According to transition-state theory on r2SCAN+rVV10, the etch step (*Si)2(*SiCl)Si• + PF5(g) → (*Si)2(*SiCl)SiF + PF4(g) (the dangling bond taking F from PF5) on Cl/Si(100)-(2×1) with Cl-Si-Si-Cl dimers (lateral cell size: 1.18 nm²) (remark: this method missed its lab check on barriers; semilocal DFT tends to lower or remove radicals' barriers) has a log₁₀[r(1 Torr, 25 °C)/s⁻¹] for reaction from the gas phase (r per free site) of -8.2, a log₁₀[r(1 Torr, 250 °C)/s⁻¹] for reaction from the gas phase (r per free site) of -3.4, a log₁₀[r(1 Torr, 600 °C)/s⁻¹] for reaction from the gas phase (r per free site) of -0.6, a log base 10 of the per-second reaction rate constant of the adsorbed species at 25 °C of -0.8 and a log base 10 of the per-second reaction rate constant of the adsorbed species at 250 °C of 5.2.
According to HSE06, substitutional B on the Si sublattice with added H, close to the interface of SiO2 on Si(001) (model 3) (in the silicon, 7.7 Å away from interface 1) (remark: one site in one model; not checked against measurements) has a binding energy E_b (> 0 if bound) with respect to the H interstitial 8.3 Å deep in Si, for E_F at the Si VBM of 0.91 eV, an energy gained on trapping H from an interstitial site 8.3 Å deep in the Si with E_F at Si midgap of 0.91 eV and a binding energy E_b vs. H_i located 8.3 Å into the Si (E_F at the Si CBM, positive = bound) of 0.17 eV.
According to ωB97M-V/SMD//B3LYP-D4 with no outer waters, the water-solvated [Te(C2H3O2)(OH)3(H2O)] complex (distorted square pyramidal, singlet, ligand bound by 1 carboxyl O; ligand, in any protonation state: acetate) has a net atomic charge of tellurium from intrinsic atomic orbitals of 2.10 e, an intrinsic atomic orbital charge on the acetate ligand of -0.68 e, a mean IAO charge of the hydroxo ligands of -0.50 e, an intrinsic atomic orbital (IAO) charge of the aqua ligand of 0.07 e and an IAO partial charge of the most positively charged hydrogen atom of 0.423 e.
According to r2SCAN+rVV10, a wurtzite-type Al0.67Sc0.33N(0001) capacitor with Ti-terminated TiN(111) electrodes at zero bias (8 cation planes thick, ordered alloy with zigzag chains of the rarer cation, rock-salt TiN strained to fit the film, abrupt single-domain model, with Ta in place of the metal of the electrode's first plane at its top interface, polarized toward the top interface, at the interface that the polarization points away from) (remark: not checked against measurements; the electrode is strained by up to 5.6%) has a 2D density of Sc(film)···Ti(electrode) close contacts of 14.5 per nm², a shortest Sc(film)–Ti(electrode) distance of 2.69 Å and a mean separation of film Sc and electrode Ti atoms in contact across the interface of 3.18 Å.
According to ωB97X-D3(BJ), the gas-phase reaction Ti(N(CH3)2)4 + SiH3NHSiH3 → Ti(N(SiH3)2)(N(CH3)2)3 + HN(CH3)2 (second reactant: a molecular model of an imide bridge; surface modeled: silicon nitride) has a molar reaction entropy Δ_rS at T = 298 K and p = 1 bar of -11.3 J/(mol K) and a vibrational zero-point term in Δ_rH of 6.8 kJ mol⁻¹.
At the r²SCAN level, bulk AlN (P63mc) in which oxygen occupies 2.78% of the nitrogen positions (impurity density 1.3×10²¹ cm⁻³) (periodic charge-neutral doping, pristine r2SCAN lattice constants, SOC not included) (remark: not checked against measurements; the sampled k-points may miss some valleys) shows an ε_F − ε_c for the undoped host with a jellium background at matched electron concentration of 0.856 eV.
According to r2SCAN+rVV10, the W monomer on Al(111) with a quarter of the first-layer atoms replaced by Mg (remark: functionals disagree on its spin; the added element's arrangement is assumed) has a d_TS(ad–Al), shortest, lowest-barrier hop of 2.36 Å, a vertical distance above the clean surface's outermost atom at the saddle of the minimum-barrier hop of 1.34 Å and an adatom spin moment magnitude (Hirshfeld) at the lowest-barrier hopping saddle point of 2.07 μ_B.
At the HSE06 level, the complex formed by an interstitial hydrogen atom and a niobium-for-zirconium substitution in monoclinic zirconium(IV) oxide (space group P2_1/c, No. 14) (charge -1, spin 1/2, about C1 symmetry, nucleus: Nb with 1 H at 1.77 Å and 7 O at 2.08 to 2.34 Å, part of the defect and with the most spin) (remark: transition-metal guests' couplings missed their lab check; much of the isotropic part may be the PAW potential's error; the PAW potential put a test molecule's isotropic part far off; the orbital term is left out, and may be large) shows a smallest-magnitude principal value of the ⁹³Nb hyperfine tensor of -170 MHz, an intermediate-magnitude principal value of the ⁹³Nb hyperfine tensor of -252 MHz, a largest-magnitude principal value of the ⁹³Nb hyperfine tensor of -505 MHz and a core-polarization contribution to the ⁹³Nb isotropic hyperfine coupling constant of -49.2 MHz.